Computed values

Crystal, Symmetry, Functional, Calculated min. direct gap [eV], Z factor at the valence band edge, QP weight at the CBM
GeSb2Te4, R3m, GW (G₀W₀@HSE06), 0.43, 0.77, 0.77